Simulation summary

formula	case	theory	remark	result
the reaction MoO(NH3)Cl4* → MoO(HCl)(NH2)Cl3* on Mo/N-terminated β-Mo2N(001)	-	harmonic transition-state theory on rev-vdW-DF2	this method missed its lab check on barriers	common logarithm of the rate constant of the back reaction in s⁻¹ at 300 °C 10.6
Si<sub>2</sub>H<sub>6</sub>(a) → SiH<sub>3</sub>SiH<sub>2</sub>(a) + H(a) on Ir(211) precovered with 1.6 hexafluoroacetylacetonato ligands/nm²	1.82 nm² cell, hfac: hexafluoroacetylacetonate	harmonic transition-state theory on rev-vdW-DF2	this method missed its lab check on clean surfaces' barriers; a bond is so stretched that an adsorbate may be little more than its pieces	log10 of the backward rate constant in site⁻¹ s⁻¹ at 300 °C and unit coverages -13.4
reaction Zr(CH3O)(MeCp)2(CH3)* → Zr(MeCp)2(CH3)* + CH3O* on Al-terminated D023-ZrAl3(110)	-	harmonic transition-state theory on RPBE//rev-vdW-DF2	the barrier may be too low, as DFT didn't follow the whole path	log10 of the backward rate constant in site⁻¹ s⁻¹ at 300 °C and unit coverages 1.3; log₁₀ of the surface reaction probability per collision from the gas phase at 300 °C -16.4
reaction CNH* → NH* + C* on Al/Cu-terminated θ-CuAl<sub>2</sub>(101)	-	harmonic transition-state theory on RPBE//rev-vdW-DF2	the surface itself rearranges	log10 of the backward rate constant in site⁻¹ s⁻¹ at 300 °C and unit coverages -1.1
the reaction HI* → H* + I* on Si-terminated TaSi2(10-12) precovered with 6.5 I per nm²	1.53 nm² cell	harmonic transition-state theory on r²SCAN+rVV10//rev-vdW-DF2	the same calculation in rev-vdW-DF2 missed its lab check on clean surfaces' barriers; the surface itself rearranges; the barrier may be too high, as the path starts above the reactants' lowest state; the layer rearranges into a higher form than its reference, and a lower one may exist; the search may have missed a lower arrangement of the layer	log10 of the backward rate constant in site⁻¹ s⁻¹ at 300 °C and unit coverages 4.6
reaction RhCl(CO)<sub>2</sub>* + Al* → Rh(CO)<sub>2</sub>* + AlCl* on the Rh(111) surface	-	harmonic transition-state theory on optB88-vdW//rev-vdW-DF2	the same calculation in rev-vdW-DF2 missed its lab check on barriers; a ligand is bound by another atom than usual; the saddle is only one stage's, and another may be higher; DFT didn't follow the whole path	log10 of the backward rate constant in site⁻¹ s⁻¹ at 300 °C and unit coverages 4.4
MoOCl<sub>4</sub>* → MoCl<sub>4</sub>* + O* on Mo(321) already carrying 7.2 × 10¹⁴ Cl adatoms/cm²	slab cell with a surface area of 1.11 nm²	harmonic transition-state theory on r²SCAN+rVV10//rev-vdW-DF2	the same calculation in rev-vdW-DF2 missed its lab check on clean surfaces' barriers; the layer rearranges into a higher form than its reference, and a lower one may exist; an adsorbed state may be short-lived; it may split as it lands; further bonds break past the saddle	log10 of the backward rate constant in site⁻¹ s⁻¹ at 300 °C and unit coverages -2.2
Ta(CH<sub>3</sub>)<sub>3</sub>(NH<sub>2</sub>)Cl<sub>2</sub>* → Ta(CH<sub>3</sub>)<sub>2</sub>(NH<sub>2</sub>)Cl<sub>2</sub>* + CH<sub>3</sub>* on the N-terminated ε-TaN(10-11) surface	-	harmonic transition-state theory on optB88-vdW//rev-vdW-DF2	the same calculation in rev-vdW-DF2 missed its lab check on barriers; a bond is so stretched that an adsorbate may be little more than its pieces; no saddle was found on the path; further bonds break past the saddle	log10 of the backward rate constant in site⁻¹ s⁻¹ at 300 °C and unit coverages -5.4
SiCl<sub>3</sub>N(C(CH<sub>3</sub>)(NCH<sub>3</sub>))(CH<sub>3</sub>)* → SiCl<sub>2</sub>N(C(CH<sub>3</sub>)(NCH<sub>3</sub>))(CH<sub>3</sub>)* + Cl* over ScSi(010), Sc/Si termination, axes c < a < b	-	harmonic transition-state theory on rev-vdW-DF2	this method missed its lab check on barriers; no saddle, as the path falls straight to the products; a reactant or product has no intact minimum	log10 of the backward rate constant in site⁻¹ s⁻¹ at 300 °C and unit coverages -9.3
reaction SiH4* + F* → SiH3* + HF* on Si-terminated PtSi(011) (axes b < a < c) precovered with 5.1 F per nm²	slab cell with a surface area of 1.58 nm²	harmonic transition-state theory on r²SCAN+rVV10//rev-vdW-DF2	the same calculation in rev-vdW-DF2 missed its lab check on clean surfaces' barriers; the barrier may be too high, as the path starts above the reactants' lowest state	log10 of the backward rate constant in site⁻¹ s⁻¹ at 300 °C and unit coverages -1.1
surface reaction SiH<sub>2</sub>Cl<sub>2</sub>* → SiHCl<sub>2</sub>* + H* over NiSi(111) (Ni/Si termination) at a Me-amd coverage of 1.9 per nm²	1.54 nm² cell, Me-amd: N,N'-dimethylacetamidinate	harmonic transition-state theory on RPBE//rev-vdW-DF2	the layer rearranges into a higher form than its reference, and a lower one may exist; the barrier may be too high, as the path starts above the reactants' lowest state; the search may have missed a lower arrangement of the layer; the saddle is mainly another motion than the bond's breaking	log10 of the backward rate constant in site⁻¹ s⁻¹ at 300 °C and unit coverages 0.1
the reaction Ni(CH2CHCH2)(Cp)* → Ni(cyclo[CCHCHCHCH])(CH2CHCH2)* + H* on Al/Ni-terminated NiAl(110) precovered with 12.8 Al per nm²	0.94 nm² cell	harmonic transition-state theory on optB88-vdW//rev-vdW-DF2	the same calculation in rev-vdW-DF2 missed its lab check on clean surfaces' barriers; the surface itself rearranges; an adsorbate's ring lies on the surface, and has nearly left its metal; an adsorbed state may be short-lived; a lower path, on which other bonds change too, may exist	log10 of the backward rate constant in site⁻¹ s⁻¹ at 300 °C and unit coverages -6.9
CH<sub>3</sub>CH<sub>2</sub>I* decomposition to CH<sub>3</sub>CHI* and H* on the (0001) face of ruthenium carrying 2.5 acetylacetonate groups per square nanometer	1.59 nm² cell, acac: acetylacetonate	harmonic transition-state theory on RPBE//rev-vdW-DF2	the barrier may be too high, as the path starts above the reactants' lowest state	log10 of the backward rate constant in site⁻¹ s⁻¹ at 300 °C and unit coverages 7.1; decadic logarithm of the reactive sticking coefficient at 300 °C in the absence of blocking by the layer -16.9
the reaction SiHCl3* → SiHCl2* + Cl* on Ni-terminated δ-Ni2Si(100) (axes b < a < c) precovered with 5.7 Cl per nm²	1.05 nm² cell	harmonic transition-state theory on r²SCAN+rVV10//rev-vdW-DF2	the same calculation in rev-vdW-DF2 missed its lab check on clean surfaces' barriers; the layer rearranges into a higher form than its reference, and a lower one may exist; the barrier may be too high, as the path starts above the reactants' lowest state	log10 of the backward rate constant in site⁻¹ s⁻¹ at 300 °C and unit coverages -0.2
SiH<sub>2</sub>I<sub>2</sub>* scission to SiHI<sub>2</sub>* + H* on Si-terminated IrSi (011) (axis convention b < a < c) precovered by 8.9 Cl nm⁻²	slab cell with a surface area of 1.57 nm²	harmonic transition-state theory on rev-vdW-DF2	this method missed its lab check on clean surfaces' barriers; only an estimate, as no saddle converged	log10 of the backward rate constant in site⁻¹ s⁻¹ at 300 °C and unit coverages -5.2; decadic logarithm of the reactive sticking coefficient at 300 °C in the absence of blocking by the layer -9.3
the reaction Si2H6* + Cl* → SiH3SiH2* + HCl* on Si-terminated TiSi(210) (axes b < c < a)	-	harmonic transition-state theory on RPBE//rev-vdW-DF2	only an estimate, as no saddle converged	log10 of the backward rate constant in site⁻¹ s⁻¹ at 300 °C and unit coverages 9.0
surface reaction Si<sub>2</sub>H<sub>6</sub>* → SiH<sub>3</sub>SiH<sub>2</sub>* + H* on silicon-terminated NbSi<sub>2</sub>(10-12) precovered with 7.8 CH<sub>3</sub>/nm²	slab cell with a surface area of 1.53 nm²	harmonic transition-state theory on rev-vdW-DF2	this method missed its lab check on clean surfaces' barriers; the surface itself rearranges; the layer rearranges into a higher form than its reference, and a lower one may exist; may include a further rebuilding of the surface; only an estimate, as no saddle converged	log10 of the backward rate constant in site⁻¹ s⁻¹ at 300 °C and unit coverages 5.1
HCl* dissociation into Cl* and H* on F-precovered, Si-terminated tetragonal WSi<sub>2</sub>(112) (12.1 F/nm²)	slab cell with a surface area of 1.24 nm²	harmonic transition-state theory on rev-vdW-DF2	this method missed its lab check on clean surfaces' barriers; the surface itself rearranges; the layer rearranges into a higher form than its reference, and a lower one may exist; the layer has a lower arrangement that the search missed; the search may have missed a lower arrangement of the layer; may include a further rebuilding of the surface; the saddle is mainly another motion than the bond's breaking	log10 of the backward rate constant in site⁻¹ s⁻¹ at 300 °C and unit coverages -2.2
reaction Hf(NH2)Cp2Cl2* → Hf(NH2)Cp2Cl* + Cl* on Hf/N-terminated HfN(100)	-	harmonic transition-state theory on rev-vdW-DF2	this method missed its lab check on barriers	log10 of the backward rate constant in site⁻¹ s⁻¹ at 300 °C and unit coverages 1.6
SiH<sub>2</sub>I<sub>2</sub>* → SiHI<sub>2</sub>* + H* on Si-terminated Mo<sub>3</sub>Si(110) with 8.9 Si/nm² preadsorbed	slab cell with a surface area of 1.35 nm²	harmonic transition-state theory on RPBE//rev-vdW-DF2	an adsorbed state may be short-lived; DFT didn't follow the whole path	log10 of the backward rate constant in site⁻¹ s⁻¹ at 300 °C and unit coverages 3.7
reaction Al(CH<sub>3</sub>)<sub>3</sub>* → Al(CH<sub>3</sub>)<sub>2</sub>* + CH<sub>3</sub>* on Al-terminated Al<sub>3</sub>Ti(110) whose surface already holds 3.6 N(CH<sub>3</sub>)<sub>2</sub> per nm²	slab cell with a surface area of 1.4 nm²	harmonic transition-state theory on RPBE//rev-vdW-DF2	the layer rearranges into a higher form than its reference, and a lower one may exist; an adsorbed state may be short-lived; the barrier may be far too high, as the top wasn't joined to the reactant; no saddle, as the path falls straight to the products; further bonds break past the saddle	log10 of the backward rate constant in site⁻¹ s⁻¹ at 300 °C and unit coverages 3.1
dissociation of SiH<sub>3</sub>N(C(CH<sub>3</sub>)(NCH(CH<sub>3</sub>)<sub>2</sub>))(CH(CH<sub>3</sub>)<sub>2</sub>)* into SiH<sub>2</sub>N(C(CH<sub>3</sub>)(NCH(CH<sub>3</sub>)<sub>2</sub>))(CH(CH<sub>3</sub>)<sub>2</sub>)* and H* on Co/Si-terminated CoSi<sub>2</sub>(110)	-	harmonic transition-state theory on optB88-vdW//rev-vdW-DF2	the same calculation in rev-vdW-DF2 missed its lab check on barriers; it probably has a faster way to split	log10 of the backward rate constant in site⁻¹ s⁻¹ at 300 °C and unit coverages -0.8; log₁₀ of the surface reaction probability per collision from the gas phase at 300 °C -2.9
scission of surface-bound Co(CH<sub>2</sub>CCH<sub>2</sub>)(CO) into surface-bound Co(CO) and CH<sub>2</sub>CCH<sub>2</sub> on Co(0001)	-	harmonic transition-state theory on RPBE//rev-vdW-DF2	a ligand is bound by another atom than usual; the program warned about an electronic state; the saddle has no imaginary mode on a rigid slab	log10 of the backward rate constant in site⁻¹ s⁻¹ at 300 °C and unit coverages 12.0
Al(N(CH<sub>3</sub>)<sub>2</sub>)(EtCp)(ads) → Al(EtCp)(ads) + N(CH<sub>3</sub>)<sub>2</sub>(ads) on RuAl(110) (mixed Al/Ru termination)	-	harmonic transition-state theory on RPBE//rev-vdW-DF2	-	log10 of the backward rate constant in site⁻¹ s⁻¹ at 300 °C and unit coverages 4.6
reaction Ti(N(CH3)2)3(NH2)(Cp)* → Ti(N(CH3)2)3(Cp)* + NH2* on N/Ti-terminated TiN(100)	-	harmonic transition-state theory on rev-vdW-DF2	this method missed its lab check on barriers	log10 of the backward rate constant in site⁻¹ s⁻¹ at 300 °C and unit coverages 12.3
CNH* → NH* + C* on Al/Co-terminated CoAl(110)	-	harmonic transition-state theory on optB88-vdW//rev-vdW-DF2	the same calculation in rev-vdW-DF2 missed its lab check on barriers	log10 of the backward rate constant in site⁻¹ s⁻¹ at 300 °C and unit coverages -0.1
splitting of surface-bound CoCl<sub>2</sub> into surface-bound CoCl and Cl on the Co/Si-terminated (100) face of CoSi already carrying 13.7 adsorbed silicon atoms per square nanometer	slab cell with a surface area of 1.17 nm²	harmonic transition-state theory on optB88-vdW//rev-vdW-DF2	the same calculation in rev-vdW-DF2 missed its lab check on clean surfaces' barriers; the surface itself rearranges; the layer rearranges into a higher form than its reference, and a lower one may exist; the saddle has no imaginary mode on a rigid slab	log10 of the backward rate constant in site⁻¹ s⁻¹ at 300 °C and unit coverages 5.3
the reaction Cl2* → 2 Cl* on Si-terminated C49-TiSi2(021) (axes a < c < b)	-	harmonic transition-state theory on r²SCAN+rVV10//rev-vdW-DF2	the same calculation in rev-vdW-DF2 missed its lab check on barriers; no saddle, as the path falls straight to the products; a reactant or product has no intact minimum	log10 of the backward rate constant in site⁻¹ s⁻¹ at 300 °C and unit coverages -28.5